Calculated properties

At the optB88-vdW//rev-vdW-DF2 level, the elementary step BH2N(C(CH3)(NCH3))(CH3)* → BHN(C(CH3)(NCH3))(CH3)* + H* on the (111) surface of nickel (remark: the same calculation in rev-vdW-DF2 missed its lab check) shows an activation barrier from the adsorbed reactant of 0.24 eV and an energy of the transition state relative to the gas-phase reactant of -2.06 eV. According to DFT (r2SCAN), cleavage fracture along a (10-10) sheet of H_i defects in aluminum nitride AlN (P6_3mc, hexagonal) (WZ phase, H coverage of the plane 1.62 nm⁻² = 1 per 4 primitive surface cells, cell charge q = 0, interlayer distance at the cut 1.79 Å, both surfaces Al–N terminated) has a largest atomic magnetic moment (at a rigid opening of 0.25 Å) of 0.30 μB, a largest atomic magnetic moment (at a rigid opening of 0.45 Å) of 0.29 μB, a largest atomic magnetic moment (at a rigid opening of 0.65 Å) of 0.28 μB, a largest atomic magnetic moment (at a rigid opening of 0.9 Å) of 0.26 μB, a largest atomic magnetic moment (at a rigid opening of 1.4 Å) of 0.23 μB and a largest atomic magnetic moment (at a rigid opening of 2.2 Å) of 0.19 μB. According to PBEsol + defect scattering theory, Co on the Ni site in intermetallic NiAl (Pm-3m, cubic) (remark: not checked against measurements; it's magnetic in only some functionals) has a residual resistivity in the dilute limit of 1.58 μΩ cm per at.%. According to DFT (r2SCAN), a pair made of C on the O site and a H interstitial in ordered Hf0.5Zr0.5O2 (Pc, monoclinic) (polar orthorhombic phase, Hf and Zr in alternate (001) planes, charge +1, at a 3-fold site of O, C1 symmetry, local vibrational mode: the highest of 4, mainly a stretch of C-H) (remark: the structure may be metastable in r2SCAN) has a harmonic wavenumber of 3052 cm-1, a harmonic wavenumber (D in place of the defect's H) of 2235 cm-1 and a harmonic wavenumber (¹³C in place of ¹²C at the defect's C) of 3044 cm-1. According to binary-encounter-Bethe (BEB) theory on Hartree-Fock orbitals with an ωB97M-V threshold, gaseous Cu(acac)(C2H4) (name: (acetylacetonato)(ethylene)copper) (remark: not checked against measurements; Hartree-Fock's electronic state may differ from DFT's) has a peak total electron-impact ionization cross section of 20.6 Å² and an electron energy at the peak of the ionization cross section of 93 eV. At the a mean-field microkinetic model on r2SCAN+rVV10//rev-vdW-DF2 (worse than guessing on published processes) level, thermal atomic layer deposition of WSi2 from WCl6 followed by Si2H6 on the Si-terminated (112) surface of tetragonal WSi2 (doses: 10 Pa for 2 s then 100 Pa for 10 s, with 5 s purges) (remark: this model missed its lab check; some by-products' volatility is assumed; saturation is unsure, as dense layers rebuild the surface; no growth of WSi2, with solid WCl3 favoured; that may be false, as this functional puts deposition too far uphill; not yet steady) shows a net Si growth per cycle (100 °C) of -0.12 atoms/nm² and a net W growth per cycle (100 °C) of 0.00 atoms/nm². At the PBE0-D3(BJ)//ωB97X-D3(BJ) level, SiF2(NH2)2(g) dissociating to SiF2(NH2)(g) and NH2(g) (remark: not checked against measurements) shows a bond dissociation energy at 0 K of 4.83 eV. According to PBE0-D3(BJ)/SMD//B3LYP-D4, the wet-etch step in which HF in water breaks the Si-Ge bond of the SiGe cluster model SiF3-GeH3 (3 additional explicit water molecules, 1 M etchant, associative mechanism) (remark: this method missed its lab check) has a Gibbs energy of the reactant complex relative to the separated reactants (25 °C) of 35.2 kJ/mol, a Gibbs energy of the first transition state relative to the separated reactants (Si-F forms and 2 H transfers, 25 °C) of 38.2 kJ/mol, a Gibbs energy of the first intermediate relative to the separated reactants (adduct, 25 °C) of 9.7 kJ/mol, a Gibbs energy of the second transition state relative to the separated reactants (Si-Ge breaks, 25 °C) of 92.6 kJ/mol, a Gibbs energy of the second intermediate relative to the separated reactants (with the bond broken and a new group on the center, 25 °C) of 75.4 kJ/mol and a Gibbs energy of the third transition state relative to the separated reactants (Si-O forms and 2 H transfers, 25 °C) of 78.5 kJ/mol. According to hybrid DFT (HSE06), a pair made of substitutional Au and substitutional N in diamond cubic Si (spin-1/2 center with charge -1, near-Cs symmetry) has a net spin on all the Au atoms of 0.21 electrons, a net spin on all the N atoms of 0.01 electrons and a net spin on all the Si atoms of 0.79 electrons. According to DFT (r2SCAN), Cl migration by the interstitial mechanism in TiSi2 (Fddd) (at rest Cl takes a site of Si and pushes that atom out, with a the shortest axis and c the longest) (remark: not checked against measurements; by separate channels that join only at a higher energy) has a migration barrier for diffusion within the (010) plane (without zero-point energy) of 1.29 eV and a migration barrier for diffusion within the (010) plane (with zero-point energy) of 1.29 eV. At the r2SCAN on r2SCAN+rVV10 geometries level, a surface O atom (bonded to H and 2 Al, and to Ru of the adsorbate; donating 2 H bonds to O; level with the adsorbate-free surface's top heavy atom; one of 2 alike) beside the adsorbed product of the step O-H* + Ru(EtCp)2 → O-Ru(EtCp)* + EtCpH on hydroxylated α-Al2O3(0001) surface with 15.3 bridging OH groups per nm² (coverage = 0.73/nm2) (remark: the product may have lower forms) shows a Bader charge of O (ground state) of -1.46 e and a Bader charge of O (with the core hole, counting its charge) of -0.93 e. At the HSE06 ΔSCF on r2SCAN+rVV10 geometries level, a C atom (in C4H10O3P; bonded to 2 H and 2 C; C-C 1.52 Å) of reacted BuPO3H2 (split into C4H10O3P (on Si) and H (on O)) on dried amorphous SiO2, with strained, exposed Si and 1.4 free OH per nm² (coverage 0.69 per nm²) (remark: its lab check passed, but had no case like this; one small patch, and a learned potential made the glass; the surface is metastable, as it has a lower form; other products may be lower) shows a core-level C 1s binding energy (from the vacuum level of the adsorbate-free surface, calibrated to one measured line) of 290.75 eV. According to HSE06 on r2SCAN geometries, an In atom (bonded to 5 O; 2.57 Å from the defect) at interstitial H (charge +1; as a hydroxyl; nearest metals Ga at 2.4 Å, In at 2.6 Å, Zn at 3.2 Å, Zn at 3.4 Å and Ga at 3.8 Å) in reduced-density amorphous InGaZnO4 (ρ = 5.24 g cm⁻³) (remark: such values missed their lab check, which had only other elements; a learned potential made the glass; the structure isn't a minimum in HSE06) has a quadrupole coupling C_Q of ¹¹⁵In of 102 MHz. At the r2SCAN-D4/SMD//B3LYP-D4 level, the H3PO4-induced splitting of the Si–N bond in a water-solvated silicon nitride cluster (Si(NH2)F2-NHSiH3) (3 additional explicit water molecules, 1 M etchant, associative mechanism) (remark: this method missed its lab check) shows a Gibbs energy of the reactant complex relative to the separated reactants (25 °C) of 17.9 kJ/mol, a Gibbs energy of the first intermediate relative to the separated reactants (adduct, 25 °C) of -36.3 kJ/mol, a Gibbs energy of the second transition state relative to the separated reactants (Si-O forms, 25 °C) of -5.1 kJ/mol, a Gibbs energy of the second intermediate relative to the separated reactants (adduct, 25 °C) of -24.7 kJ/mol, a Gibbs energy of the third intermediate relative to the separated reactants (adduct, 25 °C) of -57.5 kJ/mol and a Gibbs energy of the fourth intermediate relative to the separated reactants (adduct, 25 °C) of -72.8 kJ/mol. At the optB88-vdW on rev-vdW-DF2 geometries level, an ordered monolayer of the sulfonic acid C4H10O3S (R-SO3H → RSO3* + ½ H2, R = butyl) on clean Co(0001) (packing density 3.81 molecules/nm², 1 per supercell) (remark: not checked against measurements; noisy by about 0.05 eV) shows a work function of the uncoated surface of 5.23 eV. At the RPBE//rev-vdW-DF2 level, the reaction 3/2 MoSi2(s) + Mo(N(CH3)2)4(g) → Si3N4(s) + 5/2 MoC(s) + H2(g) + 11/2 CH4(g) (remark: this method missed its lab check, putting depositions too far uphill) shows an electronic reaction energy of -9.07 eV, a reaction free energy with each gas at 1 bar (200 °C) of -12.60 eV, a reaction free energy with each gas at 1 bar (300 °C) of -13.19 eV and a reaction free energy with each gas at 1 bar (400 °C) of -13.77 eV. According to PBEsol on rescaled r2SCAN geometries, an unsupported (100) film with a thickness of 0.63 nm, made of Mo (Im-3m, cubic) (4 layers of atoms, upper face decorated with ordered hydrogen adatoms at an areal density of 10.1 nm⁻²) (remark: this method missed its lab check on elements' work functions) has a work function (mean of the top and bottom faces) of 4.37 eV. According to r2SCAN+rVV10//rev-vdW-DF2, cyclo[CH2CH2CH2CH2CH2] adsorbed on Mo/N-terminated β-Mo2N(001) (remark: the same calculation in rev-vdW-DF2 missed its lab check on binding energies) has a harmonic free energy of adsorption at 10 Pa (200 °C) of 0.40 eV, a harmonic free energy of adsorption at 10 Pa (300 °C) of 0.64 eV and a harmonic free energy of adsorption at 10 Pa (400 °C) of 0.88 eV. According to DFT (r2SCAN), Al on Ta's site in a stack of amorphous Al2O3 between TaN(001) electrodes with 4.8 more O per nm² (in the electrode's outer plane at interface 1, at a site bonded to 5 N + 1 O, 8.0×10¹³ per cm²) (remark: one site in one model; not checked against measurements) has a formation energy at the electrode's Fermi level (against fcc Al and bcc Ta) of -0.52 eV. According to DD-RSH-CAM, Gd on the W site in tungsten oxide WO3 (P2_1/c, monoclinic) (remark: this charge state isn't settled) has a distance from the Gd atom to its nearest neighbour, O (charge -1) of 2.14 Å, a displacement of the Gd atom from the lattice site (charge -1) of 0.24 Å, a distance from the Gd atom to its nearest neighbour, O (charge -3) of 2.14 Å and a displacement of the Gd atom from the lattice site (charge -3) of 0.11 Å. At the HSE06 on r2SCAN geometries level, a Zn atom (bonded to 4 O; 3.02 Å from the defect) at interstitial H (charge -1; as H on metal; nearest metals In at 1.9 Å, In at 2.1 Å, Ga at 2.2 Å, Zn at 3.0 Å and Zn at 3.1 Å) in amorphous mixed oxide of indium, gallium and zinc in the atomic proportions 5:1:3 (remark: such values missed their lab check; a learned potential made the glass; usually not the lowest form at this charge) shows a quadrupole coupling C_Q of ⁶⁷Zn of -22.8 MHz. At the scalar-relativistic Hartree-Fock level, an isolated S⁰–Fe⁰ atom pair (lowest state found, E(AB) − E(A) − E(B)) (remark: not checked against measurements) shows an interaction energy (0.2 Å apart) of 7962.2 eV, an interaction energy (0.25 Å apart) of 5045.3 eV, an interaction energy (0.3 Å apart) of 3296.9 eV, an interaction energy (0.35 Å apart) of 2243.6 eV, an interaction energy (0.4 Å apart) of 1568.1 eV and an interaction energy (0.45 Å apart) of 1125.1 eV. According to LAK on r2SCAN geometries, an O atom (bonded to 2 Ga and 1 Zn; 2.97 Å from the defect) at an O vacancy holding one H (charge -1; as H on metal; the missing O was bonded to 2 Ga and 2 Zn; nearest metals Zn at 1.9 Å, Ga at 2.1 Å, Ga at 2.1 Å, Zn at 2.2 Å and Zn at 3.2 Å) in amorphous Ga-Zn oxide (Ga:Zn = 1:1) (remark: such values missed their lab check; a learned potential made the glass; metals trap two of the electrons, and in HSE06 such forms are almost never as stable as charge +1) has a quadrupole coupling C_Q of ¹⁷O of 4.78 MHz. At the transition-state theory on r2SCAN+rVV10 level, the reaction HfCp(NMe2)3 → C11H22HfN3* + H* (by C-H scission; HfCp(NMe2)3 = (cyclopentadienyl)tris(dimethylamido)hafnium) at a full inhibitor layer of CF3COOH (bound by CF3COOH → C2O2F3* + ½ H2; 6.3 per nm²) on bare Ru(0001) (1.57 nm² cell, gas at 10 Pa) (remark: not checked against measurements; from a constrained structure, not a true saddle; the adsorbed precursor is ionized, so this holds only at about one per cell; the final products' energy is unknown; the inhibitors move aside, over an unknown barrier; with estimated vibrations) shows a log10 of the net rate per site in s⁻¹, ignoring competing reactions (150 °C) of -52.8, a log10 of the net rate per site in s⁻¹, ignoring competing reactions (250 °C) of -44.0 and a log10 of the net rate per site in s⁻¹, ignoring competing reactions (350 °C) of -38.1. According to DFT (r2SCAN), an unsupported (010) film with a thickness of 1.08 nm, made of platinum silicide PtSi (Pnma, orthorhombic) (6-atomic-layer-thick film) (remark: not checked against measurements) has an excess energy over the bulk crystal (0 K) of 0.271 eV/atom and an excess energy per nominal surface area (0 K) of 1.56 J/m². According to PBEsol on r2SCAN geometries, P on W's site in amorphous W2N (mean over sites) (remark: not checked against measurements; a learned potential made the glass; some hops differ from the host atom's; sites were chosen for an easy hop of the host's atom) has a binding energy to a neighbouring W vacancy (positive if they attract) of 0.41 eV. At the r2SCAN ΔSCF on r2SCAN+rVV10 geometries level, a C atom (in C8H25HfN4; bonded to 3 H and N; one of 8 alike) of reacted Hf(NMe2)4 (turned into C8H25HfN4 (with H from the slab, on O)) on 4H-SiC(0001) surface functionalized with one OH at each top-layer Si site (coverage = 1.02/nm2) (remark: not checked against measurements; an idealized termination; other products may be lower) shows a core-level C 1s binding-energy shift (relative to C bonded to 3 H and N in gaseous Hf(NMe2)4) of -0.48 eV, an initial-state part of the C 1s shift (relative to C bonded to 3 H and N in gaseous Hf(NMe2)4) of 0.65 eV and a final-state (screening) part of the C 1s shift (relative to C bonded to 3 H and N in gaseous Hf(NMe2)4) of -1.13 eV. According to B2GP-PLYP-D3(BJ)//ωB97X-D3(BJ), the H⁻ + GaHF⁺ ion-pair channel of gas-phase GaH2F under electron impact (remark: not checked against measurements) has a thermochemical threshold energy at 0 K of 10.67 eV. At the DFT-PBEsol level, 2-atom Al cluster on the TiN(111) surface terminated with a monolayer of O substituting for the next N layer (adsorbed without reacting with the surface) (remark: the same calculation in r2SCAN+rVV10 missed its lab check; an idealized termination) shows an energy of the heaped or upright form less the flat-lying form of 1.30 eV. According to r2SCAN ΔSCF, a pair made of C on the O site and an O vacancy in monoclinic Ga2O3 (charge +2, on the O site with 4 Ga at 1.87 to 2.08 Å and the O site with 3 Ga at 1.84 to 1.94 Å, atom: C with 1 O at 1.57 Å and 3 Ga at 1.94 to 2.00 Å, part of the defect) (remark: such values missed their lab check) has an initial-state part of the C 1s shift (relative to interstitial C at charge +4) of -6.32 eV. At the LAK with a full core hole on r2SCAN geometries level, an O atom (neighbours Zn at 1.97 Å (which has 4 O), Zn at 1.99 Å (4 O), Zn at 1.99 Å (4 O), In at 2.16 Å (5 O)) in amorphous oxide of In and Zn in the atomic ratio 1:3 (quenched structure 1, no defects, broadening of 1 eV, energy axis shifted so the ZnO peak matches experiment) (remark: such values missed their lab check; a learned potential made the glass) shows a peak energy of the O K-edge absorption (5th of 5 peaks) of 546.7 eV. According to HSE06+D3(BJ), an S vacancy near the interface of amorphous SiO2 on monolayer MoS2 (1.5 Å into the monolayer MoS2 from interface 1, total charge 0, reaction: the S vacancy + H2 → 2 H on its cations) (remark: one path at one site in one model; a higher saddle may be missing; a lower spin state wasn't relaxed; not checked against measurements) has a forward barrier of 0.67 eV and a reverse barrier of 1.05 eV.